Ta2Nb2Ru (I4/mmm, no. 139) by PBEsol+DMFT → largest local d moment surviving at long times in the paramagnet 0.076 μB, maximum instantaneous local moment of a d shell 1.718 μB, mass enhancement m*/m 1.069